Computed values

[DD-PBE0 on HSE06 geometries] wurtzite AlN in P63mc, Y on Al's site next to a vacancy of N, charge -2, spin 1/2, about Cs symmetry, nucleus: Al with 3 N at 1.93 to 1.99 Å, 2.84 Å from the atom with the most spin, mean of 2 alike: ²⁷Al quadrupolar coupling constant = -7.10 MHz, Voronoi spin population of the atom = 0.168 electrons
[DD-PBE0 on HSE06 geometries] α-aluminum(III) oxide, interstitial Co, charge +2, spin 3/2, about Ci symmetry, nucleus: Al with 6 O at 1.83 to 2.03 Å, 3.7 Å from the atom with the most spin, mean of 2 alike: ²⁷Al quadrupolar coupling constant = 2.71 MHz, Voronoi spin population of the atom = 0.002 electrons